Calculated properties

When a Si dangling bond (backed by three N) with P in place of the Si near the interface of SiO2 on Si3N4 (model 2) (2.3 Å into the amorphous Si3N4 from interface 1) is calculated with DFT-HSE06 (remark: one site in one model; shallow levels aren't counted; the defect moves or rebonds away from this site; its depth differs with its charge), the equilibrium trap charge state with EF at Ev of a-Si₃N₄ is 1 e and the stable charge q with the Fermi energy at the amorphous Si₃N₄ conduction-band edge is -2 e.